DFT results

1. ZrTiSn2S4Se4 in P-1: optB88-vdW (remark: doubtful: it includes the strain energy of another functional's geometry) energy of mixing from ZrSnS2Se2 and TiSnS2Se2 in the C2/m structure 2.589 meV/atom